monoclinic RbCl2F [Cm], bromine replacing fluorine, 1 out of 9 by PBEsol (remark: doubtful) -> per-atom volume change ΔV/V_0 2.644 %
post-perovskite NaCoF3, oxygen replacing fluorine (site 1 of 2), 1 out of 18 by HSE06 (remark: doubtful: the run may have ended in a false, metastable or unconverged electronic or spin state) -> per-atom volume change ΔV/V_0 -0.617 %
tetragonal Mg6ZnGa [I4/mmm], thallium replacing gallium, 1 out of 5 by r2SCAN -> per-atom volume change ΔV/V_0 1.348 %
trigonal Ba3Hf2BiO9 [P-3], yttrium replacing barium (site 2 of 2), 1 out of 9 by PBEsol -> per-atom volume change ΔV/V_0 -0.101 %